First-principles data

Formula	Symmetry	System	Functional	Mean outward displacement of first-shell atoms from the defect site [Å]	Maximum change in position of a host atom [Å]
In5GaN6	R3	neutral N vacancy (site 3 of 4), 24-atom cell	DFT-r2SCAN	-0.089	0.096